1. cesium heptafluoroxenate(VI) in P213, no. 198: DFT (r2SCAN) (remark: signs depend on the cell's orientation) SHG coefficient d14 0.30 pm/V
2. indium oxide hydroxide in Pmn21, no. 31: DFT (r2SCAN) (remark: signs depend on the cell's orientation) SHG coefficient d31 2.11 pm/V, SHG coefficient d32 -1.56 pm/V, SHG coefficient d33 0.25 pm/V
3. ordered AlSb0.5P0.5 in I-42d, no. 122: DFT (r2SCAN) (remark: signs depend on the cell's orientation) SHG coefficient d14 -28.9 pm/V
4. SrSnTeO6 in P312: DFT (r2SCAN) (remark: signs depend on the cell's orientation) SHG coefficient d22 0.50 pm/V
5. Y4Al4O11 in P1, no. 1: DFT (r2SCAN) (remark: signs depend on the cell's orientation) SHG coefficient d32 4.33 pm/V, SHG coefficient d16 3.50 pm/V, SHG coefficient d14 2.92 pm/V, SHG coefficient d33 -2.72 pm/V, SHG coefficient d12 2.17 pm/V, SHG coefficient d22 -2.01 pm/V
6. magnesium tetrahydridoborate in P42nm, no. 102: DFT (r2SCAN) (remark: signs depend on the cell's orientation) SHG coefficient d33 0.53 pm/V, SHG coefficient d31 -0.31 pm/V
7. KZnBe3F9 in P-6c2: DFT (r2SCAN) (remark: signs depend on the cell's orientation) SHG coefficient d22 0.06 pm/V
8. BaSi7N10 in Pc, no. 7: DFT (r2SCAN) (remark: signs depend on the cell's orientation) SHG coefficient d31 -0.92 pm/V, SHG coefficient d13 -0.80 pm/V, SHG coefficient d12 0.65 pm/V, SHG coefficient d32 0.26 pm/V, SHG coefficient d33 0.11 pm/V, SHG coefficient d11 -0.03 pm/V
9. Tb3CuSnS7 in P63, no. 173: DFT (r2SCAN) (remark: signs depend on the cell's orientation) SHG coefficient d33 -5.45 pm/V, SHG coefficient d31 -3.04 pm/V
10. Na2ZnGe2S6 in Cc, no. 9: DFT (r2SCAN) (remark: signs depend on the cell's orientation) SHG coefficient d12 -5.19 pm/V, SHG coefficient d11 -3.16 pm/V, SHG coefficient d13 2.97 pm/V, SHG coefficient d31 2.41 pm/V, SHG coefficient d33 -1.55 pm/V, SHG coefficient d32 -0.06 pm/V
11. Li2ZrTeO6 in R3, no. 146: DFT (r2SCAN) (remark: signs depend on the cell's orientation) SHG coefficient d33 -3.01 pm/V, SHG coefficient d22 1.51 pm/V, SHG coefficient d31 0.86 pm/V, SHG coefficient d11 0.38 pm/V
12. InSbSe in Pm, no. 6: DFT (r2SCAN) (remark: signs depend on the cell's orientation) SHG coefficient d11 -24.6 pm/V, SHG coefficient d12 20.6 pm/V, SHG coefficient d32 -10.1 pm/V, SHG coefficient d13 9.21 pm/V, SHG coefficient d33 -5.69 pm/V, SHG coefficient d31 -5.57 pm/V
13. In2AlF9 in P321: DFT (r2SCAN) (remark: signs depend on the cell's orientation) SHG coefficient d11 -0.08 pm/V
14. Mo3Se4S2 in P3m1, no. 156: DFT (r2SCAN) (remark: signs depend on the cell's orientation) SHG coefficient d33 -10.2 pm/V, SHG coefficient d22 -5.91 pm/V, SHG coefficient d31 3.90 pm/V
15. silicon(IV) oxide in I-42d, no. 122: DFT (r2SCAN) (remark: signs depend on the cell's orientation) SHG coefficient d14 0.42 pm/V
16. Li8GeO6 in P63cm, no. 185: DFT (r2SCAN) (remark: signs depend on the cell's orientation) SHG coefficient d31 0.39 pm/V, SHG coefficient d33 -0.17 pm/V
17. Sr2As6O11 in P1: DFT (r2SCAN) (remark: signs depend on the cell's orientation) SHG coefficient d11 -1.91 pm/V, SHG coefficient d32 1.86 pm/V, SHG coefficient d22 1.26 pm/V, SHG coefficient d23 1.03 pm/V, SHG coefficient d14 -0.62 pm/V, SHG coefficient d33 0.43 pm/V
18. aluminium thiophosphate in I222, no. 23: DFT (r2SCAN) (remark: signs depend on the cell's orientation) SHG coefficient d14 4.69 pm/V
19. In3SiF7 in Cm, no. 8: DFT (r2SCAN) (remark: signs depend on the cell's orientation) SHG coefficient d33 10.6 pm/V, SHG coefficient d11 -6.67 pm/V, SHG coefficient d32 4.47 pm/V, SHG coefficient d13 -3.20 pm/V, SHG coefficient d12 -3.06 pm/V, SHG coefficient d31 3.04 pm/V
20. Pb3Zn3WO6(PO4)2 in P321, no. 150: DFT (r2SCAN) (remark: signs depend on the cell's orientation) SHG coefficient d11 -3.08 pm/V
21. Ag3Ge5P6 in I-43m: DFT (r2SCAN) (remark: signs depend on the cell's orientation) SHG coefficient d14 -16.0 pm/V
22. strontium tetraborate in Pmn21, no. 31: DFT (r2SCAN) (remark: signs depend on the cell's orientation) SHG coefficient d33 -1.59 pm/V, SHG coefficient d31 0.90 pm/V, SHG coefficient d32 0.63 pm/V
23. LiSrB3S6 in Cc: DFT (r2SCAN) (remark: signs depend on the cell's orientation) SHG coefficient d12 4.53 pm/V, SHG coefficient d11 -3.60 pm/V, SHG coefficient d32 -1.35 pm/V, SHG coefficient d33 1.32 pm/V, SHG coefficient d31 0.84 pm/V, SHG coefficient d13 0.31 pm/V
24. Cd4BeTe5 in I-4, no. 82: DFT (r2SCAN) (remark: signs depend on the cell's orientation) SHG coefficient d14 39.9 pm/V, SHG coefficient d31 31.4 pm/V